First-principles data

Within r2SCAN meta-GGA, the (001) surface of Ba2TaO4 in I4/mmm (13.3 Å film) is found to have a surface energy σ of 0.41 J/m2.